With r2SCAN+U+rVV10, we obtain for a (20-1) slab of Cl6Rb2W (C2/m) (terminated by RbCl3 over W) an outward relaxation of surface Cl atoms relative to the slab center of 0.01 Å and an outward relaxation of surface Rb atoms relative to the slab center of -0.18 Å. With r2SCAN with HSE06 band edges, we obtain for a N-for-O substitution (N_O) in GaNbO4 (C2/m) (site 4i at 0.36 0 0.3) a zero-phonon line for electron capture in charge state 0 of 2.92 eV, a relaxation energy for electron capture in charge state 0 of 1.10 eV, a mean phonon energy Eph for capture of an electron by the 0 charge state of 60 meV, a lower bound on the Huang–Rhys factor S for electron capture in charge state 0 of 18.2, a classical CC-diagram barrier to nonradiative electron trapping by a defect of charge 0 of 0.75 eV and a PL band maximum ħω_max for radiative capture of a CBM electron in charge state 0 of 1.82 eV.